Computed values

compound & space group & system & theory & remark & result \\
\hline
beta-LiPb & Pm-3m & (110) surface, 9.9 Å film & PBE & - & calculated band gap 0.00 eV \\
titanium vanadium oxide (TiV3O8) & C2/m, monoclinic & - & PBEsol & - & density of states within about 0.4 eV of the Fermi level 0.504 states/eV per atom; spin polarisation near the Fermi level 78.86 %; largest spin moment on one atom 0.769 μB \\
rubidium iridium gold carbide (Rb4IrAuC4) & P-3m1, trigonal & (11-20) surface plane, t_film = 8.3 Å & HSE06@PBE & doubtful: the k-mesh, or the interpolation on it, may be too coarse & calculated smallest direct gap 0.861 eV \\
bismuth selenide (Bi2Se) & P-3m1, trigonal & - & PET-MAD-S 1.6 (machine-learned potential) & - & energy of formation -0.22 eV/atom \\